r2SCAN predicts that Zr3O (space group R32, rhombohedral) has a DOS within ~0.4 eV of EF of 0.565 states/eV per atom.

optB88-vdW predicts that Zr3TiNb2Ge4 (space group Amm2) (+2.25% shear strain between [001] and [010]) has a DOS within ~0.2 eV of EF of 0.484 states/eV per atom.

OFR2 predicts that Ge2Si2C (space group Imm2, orthorhombic) has a DOS within ~0.2 eV of EF of 0.085 states/eV per atom.

MS0 gives Al3B2As5 (space group Imm2, orthorhombic) an electron effective mass m* of 0.33 m₀.

CHGNet 0.3.0 (machine-learned potential) predicts that SrPd4O8 (space group R-3m, rhombohedral) has a lowest zone-centre optic mode frequency (negative when imaginary) of 62.22 cm^-1.

LDA gives C2H7N3O2 (space group P-1, triclinic) a calculated min. direct gap of 3.695 eV.

BEEF-vdW predicts that ordered Si0.5Sn0.5 (space group I-4, tetragonal) ((001) biaxial strain, ε = +1.6%) (remark: doubtful: the gap is so narrow that the bands may be inverted) has a mh* (harmonic average over directions) of 0.051 m₀.

In experiments on In2O3 (bixbyite, Ia-3), the formation enthalpy is -926 kJ/mol. TPSS gives In2O3 (space group Cmcm, orthorhombic) (remark: doubtful: it includes the strain energy of another functional's geometry) a formation enthalpy of -1.5 eV atom⁻¹.

r2SCAN predicts that Al7N2P5 (space group I-4m2, tetragonal) has a volume of 17 Å³ per atom.

LDA gives Ge2HgS2Te (space group P-3m1, trigonal) a DOS within ~0.2 eV of EF of 0.207 states/eV per atom.

PET-OMat-S (machine-learned potential) predicts that Pd4Co4Si3Ge (space group Pm) has a volume of 13 Å³ per atom.

r2SCAN+SOC gives Sn2GeTeSe3 (space group P1) a DOS within ~0.4 eV of EF of 0.337 states/eV per atom.

rVV10 gives GeH3Cl (space group Cmc21) (at 4 GPa) a calculated min. direct gap of 4.251 eV.

PBEsol predicts that CsBiS2 (space group R3m, rhombohedral) has an elastic stiffness c13 of 25.92 GPa, an elastic stiffness c33 of 76.41 GPa, an elastic stiffness c44 of 21.16 GPa, a polycrystalline Poisson's ratio ν (Hill average) of 0.279, a longitudinal sound speed in the polycrystalline material of 3.457 km s⁻¹ and a speed of sound (shear waves, polycrystal) of 1.913 km s⁻¹.

PBEsol gives GaAl4Sb5 (space group I-4m2) a bulk modulus K of 53 GPa.

As measured, Mn4N (Pm-3m) has a = 3.87 Å (perovskite) and a density of 6.789 g/cm³ (X-ray density). PBEsol gives Mn4N (space group Pm-3m, cubic) (remark: doubtful) a unit-cell parameter a of 3.689 Å, a ρ of 7.731 g cm⁻³ and an average nearest-neighbor distance ⟨dNN⟩ of 1.997 Å.